First-principles data

Task: estimate the DFT-LDA result for intermetallic MnCuGa [P6_3/mmc].
Answer: DOS near EF (about ±0.2 eV) 0.613 states/eV per atom, spin polarisation in the vicinity of the Fermi level -29.96 % and highest spin moment of any atom 2.614 Bohr magnetons

Task: estimate the GGA-PBEsol result for Si4Ge3Sn [Cm] (-3% biaxial strain in the (001) plane, other dimensions held).
Answer: DOS near EF (about ±0.2 eV) 0.063 states/eV per atom, strain energy Es 20.33 meV atom⁻¹ and mean in-plane stress σ∥ (positive = tensile) -4.908 GPa

Task: estimate the HSE result for intermetallic BaCaLa2Rh [P4/mmm].
Answer: DOS near EF (about ±0.2 eV) 0.770 states/eV per atom

Q: What does r²SCAN give for RhCuAl4 [R-3m]?
A: The DOS near EF (about ±0.2 eV) is 0.344 states/eV per atom, the Drude ħω_p (rms average over x, y and z) is 6.951 eV, the in-plane Drude plasma frequency is 7.288 eV, the Drude ħω_p (c-axis component) is 6.221 eV, the bulk resistivity × MFP, directional mean is 9.958 10⁻¹⁶ Ω m² and the basal-plane ρλ is 9.042 10⁻¹⁶ Ω m².